DFT results

trigonal NbBeLiO₃ (space group P3m1, no. 156) by r2SCAN → formation energy from the elements -2.66 eV per atom
rhombohedral BiCsTe₂ (space group R3̄m, no. 166) by r²SCAN+rVV10 → bulk modulus B0 29 GPa
Sc2C (space group Fd-3m) by r2SCAN → calculated density 3.19 g cm⁻³, energy above the convex hull of competing phases -77 meV per atom, cohesion energy 5.80 eV per atom, N(EF) 0.55 per eV per atom
Hg2CdZnTe4 (space group R3m) by HSE06 → computed energy band gap 0.62 eV